DFT results

With DFT (PBEsol), we obtain for Ge2SnPbC2 (Pmm2, No. 25) (2 + 2 superlattice) (remark: doubtful: the cells may differ in a second way, such as a distortion that only some of them made, so their differences needn't come from the stated change) a mean distance from Pb to its 2 nearest neighbours of 2.388 Å.